Calculated properties

The band of the symmetric C-H stretch of CH3 bonded to N (one mode per cell) at the reacting site after the step SiMe3(NMe2) → SiMe3* + NMe2* on bare InP(110) surface with no adsorbates (1.5 nm² cell) was studied in r2SCAN+rVV10 (remark: not checked against measurements; the product may have lower forms), where its IIR per cell (E ⊥ surface) equals 0.0 km/mol.